{"compound": "Rb₂PtBr₄", "space_group": "P4/mmm", "method": "derived from HSE06, and from the study of doping limits (r²SCAN+rVV10, against HSE06's band edges)", "span between the two doping limits [eV]": 1.41}
{"compound": "TiNbNiSi2", "space_group": "Cm", "method": "DFT-r2SCAN", "density [g/cm³]": 5.90, "energy above competing phases [meV/atom]": 97, "cohesive energy [eV/atom]": 5.73, "states at Fermi level [per eV per atom]": 0.44}
{"compound": "SrRhGe3", "space_group": "I4mm", "method": "DFT-r2SCAN", "density [g/cm³]": 6.75, "energy above competing phases [meV/atom]": -7, "cohesive energy [eV/atom]": 4.38, "states at Fermi level [per eV per atom]": 0.33}
{"compound": "Ba₃MgS₃Br₂", "space_group": "P6₃/mcm", "method": "DFT-r2SCAN", "formation energy [eV per atom]": -2.22}
{"compound": "Si: the Si(001) surface with 2 As and 4 H added, structure 1d2a0a", "method": "PBEsol", "energy from the start [eV]": -0.79}
{"compound": "CuAlGeSe₄", "space_group": "I4̄", "experiment": "CuAlGeSe4 (tetragonal): density = 4.76 g/cm³ (calculated from lattice parameters, X-ray)", "method": "r²SCAN+rVV10", "density [g/cm³]": 4.97, "energy above competing phases [meV/atom]": 19, "cohesive energy [eV/atom]": 3.79}
{"compound": "LaB₄N₅", "space_group": "P2₁", "method": "r²SCAN+rVV10", "net magnetic moment [μB per atom]": 0.00}
{"compound": "YSi2", "space_group": "P6/mmm", "system": "(11-21) surface", "method": "DFT-PBE", "surface energy [J/m²]": 0.69}
{"compound": "Ca₅S₃Cl₄", "space_group": "C2/m", "system": "sodium on the calcium site", "method": "the study of a defect (r²SCAN, against HSE06's band edges, with one trapped carrier's self-interaction removed)", "defect's formation energy in mid-gap, under the growth that favours it [eV]": -0.11}
{"compound": "La2NiIn", "space_group": "Cmcm", "method": "DFT-r2SCAN", "remark": "the magnetic order is undecided", "net magnetic moment [μB per atom]": 0.18}
{"compound": "LuIr₃B₂", "space_group": "P6/mmm", "method": "DFT-r2SCAN", "formation energy [eV per atom]": -0.73}
{"compound": "CaSiAs2", "space_group": "I-42d", "method": "DFT-HSE06", "computed band gap [eV]": 1.54}